Calculated properties

With r²SCAN, we obtain for NiTaO4 (I41md) an electron band mass of 3.34 m0.
Calculations on AgCo3CuAl3 (P4mm) with EV93 yield a N(E) within ~0.4 eV of EF of 0.678 states/eV per atom, a spin polarization near the Fermi level of -54.35 % and a largest single-site spin moment (m_max) of 1.745 μ_B.
Calculations on Cu6Hf2ZrAs6 (P-31m) with r²SCAN yield a N(E) within ~0.4 eV of EF of 0.171 states/eV per atom and a Cu2HfAs2–Cu2ZrAs2 mixing energy (P-3m1 endmembers as reference) of 0.585 meV per atom.
Calculations on Cd substituting for Ag in AgCu2MnSe4 (I-42m) (1 in 4) with GGA-PBEsol yield a N(E) within ~0.4 eV of EF of 0.507 states/eV per atom, a spin polarization near the Fermi level of 49.04 %, a net spin magnetisation per cell of 9.117 μ_B and a largest single-site spin moment (m_max) of 2.935 μ_B.
Calculations on a neutral Va_P center (site 5 of 5) in Ga5AlNP5 (Pm) (24-atom cell, from the pure elements) with HSE (remark: doubtful: it includes the strain energy of another functional's geometry) yield an E_f of 3.48 eV.
With r²SCAN+D3(BJ)+SOC, we obtain for a Bi_Zr center in Y5Zr3N8 (R-3m) (1 in 6) (remark: doubtful: it includes the strain energy of another functional's geometry) an energy of substitution of 6.79 eV.
With HSE, we obtain for CsRb3Cu2As2 (Pm) an E_form of -0.38 eV/atom.
With PET-OMAD-S (machine-learned potential), we obtain for Zr6RuPt2Si6 (Immm) an isotropic aggregate VS of 3.356 km/s and a Debye temperature (elastic) of 435.6 K.
With evGW@r²SCAN, we obtain for K2TlInAu4I8 (P222) (remark: doubtful: the step to a band edge, which was taken from another method's bands, may not hold here) a computed bandgap energy of 4.17 eV.
Calculations on a P_As center (site 4 of 6) in BaAs2 (Pc) (1 in 24) with HSE yield an energy of substitution of 0.08 eV.
With GGA-PBEsol, we obtain for a neutral Sr vacancy (3-fold site) in Sr8PtBi5 (I-4) (28-atom cell) a N(E) within ~0.4 eV of EF of 0.358 states/eV per atom.
With r²SCAN, we obtain for Ag2Al2S3Te (C2) a mass density of 4.401 g/cm^3, a mean nearest-neighbour (NN) spacing of 2.380 Å, a cell parameter a of 12.03 Å, a b-axis length of 5.789 Å, a length of lattice vector c of 6.025 Å and a lattice angle β of the conventional cell of 117.4 degrees.
Calculations on a Li_Mg center in MgZn3Si2O8 (Imm2) (1 in 4) with DFT-LDA (remark: doubtful: it includes the strain energy of another functional's geometry) yield an energy of substitution of 2.63 eV.
Calculations on vanadium replacing Zr in Zr2TiSe6 (P-3m1) (1 in 8) with r²SCAN+D3(BJ) yield a cell parameter a of 3.685 Å, a length of lattice vector c of 18.23 Å, a mean distance between the dopant and its 6 nearest neighbours of 2.568 Å and a relative change in volume per atom of -2.024 %.
Calculations on Li2AlGaTe4 (Pc) with GGA-PBEsol yield a mean atomic volume of 29.5 Å³ per atom.
With r²SCAN+rVV10+SOC, we obtain for a N_P center in Sc2PAs (R-3m) (1 in 13) an energy of substitution of 0.75 eV.
Calculations on a Cu_Ni center (site 1 of 5) in MoMnNi14 (P4/mmm) (1 in 28) with BEEF-vdW (remark: doubtful: it includes the strain energy of another functional's geometry) yield an energy of substitution of -0.09 eV.
Calculations on Cu3Au-type Mn3Ge with PBEsol+DMFT yield a highest long-lived on-site d-electron moment in the paramagnetic (PM) phase of 2.844 μ_B and an instantaneous d-shell moment (maximum over sites) of 3.205 μ_B.
With HSE, we obtain for the (100) facet of Ag3PTe4 (Pmn2_1) (8.7 Å film) a mean nearest-neighbour (NN) spacing of 2.611 Å, a film thickness (nucleus to nucleus) of 8.014 Å and a shortest interatomic distance d_min of 2.498 Å.
With GGA-PBEsol, we obtain for a Ti_Sc center (site 2 of 3) in Sc5Si6 (P2/m) (1 in 20) an energy of substitution of 0.34 eV.
Calculations on a neutral Va_Se center (6-fold site) in Sb3Se4 (R-3m) (49-atom cell) with rev-vdW-DF2 yield a N(E) within ~0.4 eV of EF of 0.252 states/eV per atom.
Calculations on the (101) facet of CsCo2S2 (I4/mmm) (10.7 Å film) with MVS yield a N(E) within ~0.2 eV of EF of 0.586 states/eV per atom, a spin polarization near the Fermi level of -99.66 % and a largest single-site spin moment (m_max) of 2.259 μ_B.
Calculations on a Se_Bi center in Hf2Ni2GaBi (Fdd2) (1 in 4) with GGA-PBEsol yield an energy of substitution of -0.45 eV.
Calculations on the (100) surface of Ag2CdSiTe4 (I-42m) (12.5 Å film) with HSE yield a surface energy per unit area of 0.42 J/m2.